First-principles data

tetragonal (P42/nmc) ZrO2 co-doped with La on 6.25% and Ga on 6.25% of the cation sites, with compensating vacancies on 3.12% of the O sites, stress-free, Zr28La2Ga2O62 SQS supercell, one configuration by r²SCAN+rVV10 (remark: not checked against measurements) → shortest edge length of the pseudo-cubic unit cell 5.114 Å, intermediate pseudocubic lattice parameter 5.165 Å, longest pseudocubic lattice parameter 5.166 Å
a-InGaZnO (In:Ga:Zn = 5:1:3), Ga atom (bonded to 4 O; 2.75 Å from the defect) at an O vacancy holding two H (charge 0; as two H on metals; the missing O was bonded to 3 In and 1 Ga; nearest metals Ga at 1.9 Å, In at 2.3 Å, In at 2.3 Å, In at 2.4 Å and In at 3.5 Å) by LAK on r²SCAN geometries (remark: such values missed their lab check; a learned potential made the glass) → C_Q(⁷¹Ga) -9.2 MHz
SiH(CF3)⁺ + H + 2e⁻ channel in electron ionization of gaseous SiH2(CF3) by r²SCAN-D4//ωB97X-D3(BJ) (remark: not checked against measurements) → 0 K thermochemical limit for the reaction 12.35 eV
4H-silicon carbide (P63mc), Os substituting for Si (OsSi), k-type Si site, M = 1 μB (q = +1), M = 0 μB (q = 0), metastable structure at q = 0 by HSE06 (remark: such energies were too low in their lab check) → vertical emission energy for radiative electron capture at charge state +1 1.79 eV, Franck-Condon photoionization energy for electron release from charge 0 2.28 eV, vertical luminescence energy for valence-band hole capture, initial defect charge 0 0.87 eV, vertical photoionization energy for hole emission from charge state +1 1.35 eV
As-doped 2H-WS2 (P63/mmc) with 1.56% of S sites substituted (5.7×10²⁰ cm⁻³), bulk layered host at its undoped r2SCAN+rVV10 lattice constants, regularly spaced neutral dopants, without spin-orbit effects by LAK on r²SCAN+rVV10 geometries (remark: the same calculation in HSE06 missed its lab check) → optical mass m_opt of the pristine host in the rigid-band approximation (RBA) at equivalent hole doping 0.744 m_0, unscreened intraband plasma energy ħω_p of the dopant-free host with the Fermi level rigidly shifted to the same hole density 1.03 eV
GaS/Ga2S3 heterobilayer with polar α-In2Se3-type Ga2S3, (1×1)/(1×1) heterostructure, polar layer lattice-matched by strain and polarized away from the GaS on its six-coordinate side by rev-vdW-DF2 (remark: not checked against measurements) → calculated band-gap energy 1.18 eV
Cl substituting for Si at the coincidence interface of B20 CoSi(001) with Ti(0001), most stable site, 1 solute atom per 1.15 nm² of interface area, commensurate at 6:15 surface cells, rotation 0°, ε(Ti) = 3.4% and -0.5% by r²SCAN (remark: an idealized interface, with no sites tried inside the Ti; the partner has distorted; a lower structure may exist; a lower, rearranged form isn't counted; the host has moments that may be an artifact; the interface was relaxed in a higher electronic state) → shortest Cl–Co interatomic distance involving the solute 2.19 Å, shortest Cl–Ti interatomic distance involving the solute 2.32 Å, shortest Cl–Si interatomic distance involving the solute 2.92 Å, Hirshfeld magnetic moment of the Cl solute 0.00 Bohr magnetons, atomic volume of the Cl solute (Voronoi) 14.3 Å^3
isolated neutral C–Ge atom pair, lowest electronic state found, relative to the separated-atom limit by scalar-relativistic MP2 (remark: not checked against measurements) → pair interaction energy at an interatomic distance of 0.4 Å 786.4 eV, pair interaction energy at an interatomic distance of 0.45 Å 555.5 eV, pair interaction energy at an interatomic distance of 0.5 Å 398.6 eV, pair interaction energy at an interatomic distance of 0.6 Å 216.9 eV, pair interaction energy at an interatomic distance of 0.7 Å 126.0 eV, pair interaction energy at an interatomic distance of 0.8 Å 76.21 eV
amorphous ternary oxide containing indium and gallium in a mole ratio of 1 to 2, Ga atom (bonded to 5 O; to 6 O without the defect; 2.25 Å from the defect) at an O vacancy (charge +2; the missing O was bonded to 4 Ga; nearest metals Ga at 2.1 Å, Ga at 2.1 Å, Ga at 2.1 Å, Ga at 2.2 Å and Ga at 3.3 Å) by r²SCAN (remark: such values missed their lab check; a learned potential made the glass) → C_Q(⁷¹Ga) -12.2 MHz, quadrupolar asymmetry parameter ηQ 0.75
corundum-type gallium oxide, Al substituting for Ga (AlGa), neutral defect, directionally averaged by r²SCAN + T-matrix and Boltzmann transport (remark: this method missed its lab check) → lattice contribution to the thermal conductivity at room temperature with 1 × 10¹⁷ defects per cm³ 16.3 W m⁻¹ K⁻¹, lattice thermal conductivity (LTC) with 1 × 10^18 defects/cm^3 at room temperature 16.3 W m⁻¹ K⁻¹, κ_lat(300 K) at a defect concentration of 1×10¹⁹ cm⁻³ 16.3 W m⁻¹ K⁻¹, lattice thermal conductivity (LTC) with 1 × 10^20 defects/cm^3 at room temperature 15.9 W m⁻¹ K⁻¹, lattice thermal conductivity (LTC) with 1 × 10^21 defects/cm^3 at room temperature 13.5 W m⁻¹ K⁻¹
low-cristobalite SiO2(101) with 4.9 single silanol groups per square nanometre, reaction O-H* + AlMe2Cl → O-AlMeCl* + CH4 (first ligand exchange), 1.63 nm² slab cell by r²SCAN+rVV10 → difference in zero-point energy between the transition state and the adsorbed state -0.12 eV, zero-point energy correction to the transition-state energy relative to the separated reactants -0.06 eV, ZPE shift of the initial-state adsorption energy (before reaction) 0.06 eV, zero-point vibrational energy (ZPVE) correction to the reaction energy between separated reactants and separated products 0.03 eV
amorphous InGaZnO4 with a low mass density of 4.75 g cm⁻³, O atom (bonded to 3 In; 3.40 Å from the defect) at interstitial H (charge -1; as a hydroxyl; nearest metals In at 2.5 Å, Zn at 2.5 Å, In at 2.8 Å, Ga at 2.9 Å and In at 3.0 Å) by r²SCAN (remark: not checked against measurements; a learned potential made the glass; metals trap two of the electrons, and in HSE06 such forms are almost never as stable as charge +1; without the cell's charged background, about 0.2 eV higher per unit of positive charge; with the core hole its sign may differ) → initial-state ΔBE(O 1s) vs. the O mean in the defect-free film -0.11 eV, O 1s binding energy shift in the initial-state approximation, relative to the same atom without the defect 0.02 eV
CH2NH(ads) on TiSi2(021) (C49 structure, Si termination, a < c < b) by optB88-vdW//rev-vdW-DF2 (remark: the same calculation in rev-vdW-DF2 missed its lab check; the surface itself rearranges) → adsorption energy (negative values indicate binding) -1.91 eV, formation energy w.r.t. CH4(g) + NH3(g) + H2(g) 0.43 eV
amorphous In-Ga oxide (In:Ga = 3:1), O atom (bonded to 3 In and 1 Ga at 1.85 to 2.32 Å), defect-free, quenched sample 4 by r²SCAN with semicore states (remark: such values missed their lab check; a learned potential made the glass) → ¹⁷O QCC (C_Q) -2.52 MHz
gaseous Si(iBu)Cl3, name: trichloro(isobutyl)silane by binary-encounter-Bethe (BEB) theory on Hartree-Fock orbitals with an ωB97M-V threshold (remark: not checked against measurements) → total ionization cross section at an incident electron energy of 12 eV 0.130 Å², total ionization cross section at an incident electron energy of 15 eV 1.71 Å², total ionization cross section at an incident electron energy of 20 eV 6.72 Å², total ionization cross section at an incident electron energy of 30 eV 14.1 Å², total ionization cross section at an incident electron energy of 50 eV 20.3 Å², total ionization cross section at an incident electron energy of 70 eV 21.6 Å²
gas-phase dissociation W(vinyl)Cl5 → WCl5 + C2H3 by PBE0-D3(BJ)//ωB97X-D3(BJ) (remark: not checked against measurements) → energy required to break the bond at T = 0 K 1.41 eV
disilicon dinitride oxide (Cmc21), Si-site vacancy complexed with F substituting for O (VSi–FO), charge -3, C1 symmetry, atom: the defect's F, with 1 Si as neighbours by r²SCAN → largest eigenvalue of the on-site force-constant matrix (all other atoms held fixed) 36.9 eV/Å², self-force constant along the middle principal axis with the rest of the lattice frozen 3.78 eV/Å², lowest eigenvalue of the single-atom Hessian (all other atoms frozen) 2.71 eV/Å²
bare TiN(100), F atom (bonded to C; one of 6 alike) of intact adsorbed hexafluoroacetylacetone (enol), coverage 0.86 per nm² by RPBE ΔSCF on r²SCAN+rVV10 geometries (remark: not checked against measurements; at best metastable, as a reacted form is lower) → core-level F 1s binding-energy shift (relative to F bonded to C in gaseous Hhfac, 1.34 Å from its heavy neighbour, after adding the adsorbate-free surface's work function) -3.71 eV
gas-phase ligand exchange Cu(acac)2 + SiH2Cl2 → Cu(acac)Cl + SiH2ClOC(CH3)(CHC(CH3)(O)), acac: acetylacetonate by PBE0-D3(BJ)//ωB97X-D3(BJ) (remark: not checked against measurements) → ΔH of reaction at 298 K 30.9 kJ/mol
amorphous TiO2 surface with an OH density of 4.1 nm⁻², reaction Hf(MeCp)2Me(OMe) → Hf(MeCp)2(OMe)* + Me* (Hf(MeCp)2Me(OMe) = methoxo(methyl)bis(methylcyclopentadienyl)hafnium), lateral cell area: 1.46 nm² by optB88-vdW//r²SCAN+rVV10 (remark: not checked against measurements; one patch of a glass that a learned potential made) → annealed-surface reaction energy, separated reactants to adsorbed products -1.61 eV
interstitial B at the Σ5 (310)[001] symmetric tilt grain boundary in fluorite CoSi2, 1.12 at/nm² of solute by r²SCAN (remark: a lower structure may exist) → shortest boron-silicon distance 2.04 Å, shortest boron-cobalt distance 2.12 Å, Q_Bader of solute B -1.61 e, expansion normal to the boundary relative to the clean boundary 0.03 Å
vacuum-separated HfO2 (100) slab containing 8 cation planes and constructed from the tetragonal structure (space group P42/nmc), hkl in the 3.6 × 3.6 × 5.2 Å cell setting, 3 HF/37 Å² adsorbed on each face by r²SCAN+rVV10 (remark: the same calculation in HSE06 missed its lab check; it may have no barrier to the lower form; sensitive to the arrangement of H; only metastable; the k-mesh can miss a band edge) → depth of the bulk valence band maximum below the average of the two surface vacuum levels 7.82 eV
the reaction SiOCH(CH2N(CH3)2)(CH3)* → dmap* + Si* on Ni(111), dmap: 1-dimethylamino-2-propoxide by RPBE//rev-vdW-DF2 (remark: not checked against measurements) → ΔE_rxn (species adsorbed separately) 0.80 eV
Al2Lu (Fd-3m), 0.2 at.% excess Lu by RPBE + transition-state theory with r²SCAN vibrations (remark: the same calculation in r2SCAN missed its lab check on diffusion in compounds; a lower path may exist) → local Arrhenius slope at 300 °C, as an activation energy, of the net-transport (not tracer) diffusivity of Al 1.67 eV, base-10 logarithm of the net-transport diffusion coefficient of aluminum, as distinct from its tracer value, in cm²/s at 100 °C -24.9, base-10 logarithm of the net-transport diffusion coefficient of aluminum, as distinct from its tracer value, in cm²/s at 300 °C -17.0, base-10 logarithm of the net-transport diffusion coefficient of aluminum, as distinct from its tracer value, in cm²/s at 400 °C -14.8
amorphous ternary oxide containing gallium and zinc in a mole ratio of 5 to 1, O atom (bonded to 3 Ga; 3.29 Å from the defect) at an O vacancy holding one H (charge -1; as H on metal; the missing O was bonded to 2 Ga and 2 Zn; nearest metals Ga at 1.4 Å, Ga at 1.7 Å, Ga at 2.1 Å, Ga at 3.0 Å and Ga at 3.6 Å) by r²SCAN (remark: such values missed their lab check; a learned potential made the glass; metals trap two of the electrons, and in HSE06 such forms are almost never as stable as charge +1) → ¹⁷O QCC (C_Q) 5.35 MHz, quadrupolar asymmetry parameter ηQ 0.36
copper (Fm-3m), interstitial S (S_i) diffusion, highest-lying saddle configuration for diffusion in 3D, sulfur neighboured by 6 Cu, host copper dislodged from lattice sites by r²SCAN → shortest sulfur-copper distance 2.02 Å, distance from S to the nearest ideal Cu lattice site (vacant) 1.26 Å, jump length λ of the sulfur atom 2.08 Å
a-InGaZnO (In:Ga:Zn = 2:1:1), O atom (bonded to 2 In, 1 Ga and 1 Zn; 3.87 Å from the defect) at an O vacancy holding one H (charge -1; as H on metal; the missing O was bonded to 2 In and 1 Ga; nearest metals Ga at 1.5 Å, In at 1.7 Å, In at 2.3 Å, Ga at 3.8 Å and In at 3.9 Å) by r²SCAN (remark: such values missed their lab check; a learned potential made the glass; metals trap two of the electrons, and in HSE06 such forms are almost never as stable as charge +1) → ¹⁷O QCC (C_Q) 2.19 MHz, quadrupolar asymmetry parameter ηQ 0.24
isolated neutral Na–Mn atom pair, lowest electronic state identified by scalar-relativistic r²SCAN → excitation energy from the lowest to the next electron configuration found at 1.1 Å 0.27 eV, excitation energy from the lowest to the next electron configuration found at 1.2 Å 0.13 eV, excitation energy from the lowest to the next electron configuration found at 1.3 Å 0.22 eV, excitation energy from the lowest to the next electron configuration found at 1.4 Å 0.09 eV, excitation energy from the lowest to the next electron configuration found at 1.5 Å 0.30 eV, excitation energy from the lowest to the next electron configuration found at 1.6 Å 0.44 eV
near-interface Si dangling bond backed by three O, SiO2 on Si(110), d_int = 4.3 Å (in a-SiO2, from interface #2) by HISS (remark: one site in one model; one charge is only metastable; the same calculation in HSE06 missed its lab check) → 0/-1 trap level above the silicon valence band edge 2.40 eV
gaseous Mo(NtBu)2Me, name: bis(tert-butylimido)(methyl)molybdenum by ωB97X-D3(BJ) → ZPE 7.889 eV
conversion of the ring species cyclo[C(C)CHCHCHCH]* to cyclo[C(C)CCHCHCH]* with release of H* onto Ir(211) by harmonic transition-state theory on rev-vdW-DF2 (remark: this method missed its lab check on barriers) → log10(kf/s⁻¹) at 200 °C 4.8, log10(kf/s⁻¹) at 300 °C 6.3, log10(kf/s⁻¹) at 400 °C 7.3, 300 °C reverse rate constant per site at unit coverages, log10(k/s⁻¹) 5.1
MeSO3H adsorbed on Ru(0001), with a quarter layer of O in hcp hollows (2×2), coverage 0.99 per nm², reacted: split into CH3SO3 (on Ru) and H (on O), 1 O-H bond opened by vdW-DF2 (remark: not checked against measurements; other products may be lower) → reaction energy for chemisorption from the gas, with reaction at the surface (negative = exothermic) -1.43 eV